formula, space group, theory, remark, result
Li2BaCaAs2, P-3m1, DFT-LDA, -, softest optical mode frequency at q = 0 (negative if unstable) 75.26 1/cm
MgCuSe2, Cm, DFT (r2SCAN), without LO-TO splitting, highest phonon wavenumber at q = 0 (without LO–TO splitting) 288 1/cm